Task: estimate the GGA-PBE result for GeSi7C8 (P3m1, #156) (+1.5% uniaxial strain along [0001], other dimensions held).
Answer: average electron effective mass 0.36 m₀

Q: What does PBE+rVV10L give for CuInSn2P4 (I-4, #82) (remark: doubtful: the gap is so narrow that the bands may be inverted)?
A: The average electron effective mass is 0.03 m₀.